Calculated properties

r2SCAN predicts that the N 1s core level of tetragonal Ta₂La₃N₆ [No. 139] (reference: TiN, in space group 225) has a binding energy below the Fermi energy of 396.47 eV, a core-level ΔEb of -0.70 eV, a core-level shift in the initial-state approximation of -0.72 eV and a final-state contribution to the core-level shift of 0.02 eV. r2SCAN gives the Ge 3d core level of orthorhombic Ti₂GeSi₃ [No. 59] (reference: germanium, in space group 227) a binding energy below the Fermi energy of 29.07 eV, a core-level ΔEb of -0.29 eV, a core-level shift in the initial-state approximation of -0.04 eV and a final-state contribution to the core-level shift of -0.24 eV.